Computed values

Crystal; Space group; Method; Remark; Result
PbSiO4; #13; PBEsol; -; E_form -1.8 eV/atom
Co6ZnGaSn4; P6/mmm; PBEsol; -; "vt (polycrystal) 2.468 km s⁻¹; θD from the mean sound velocity 329.2 K"
Pd2AlSn3; #224; SCAN+rVV10; doubtful: it includes the strain energy of another functional's geometry; E_form -0.5 eV/atom
Ga2Al3N3As2; Imm2; LDA; -; density of states within about 0.2 eV of the Fermi energy 0.079 states/eV per atom